LAK on r2SCAN geometries predicts that a Zn atom (bonded to 4 O at 1.90 to 2.06 Å) in underdense amorphous InGaZnO4 of density 5.24 g/cm³ (pristine, quenched model 5) (remark: such values missed their lab check; a learned potential made the glass) has a nuclear quadrupole coupling constant C_Q of ⁶⁷Zn of -23.3 MHz.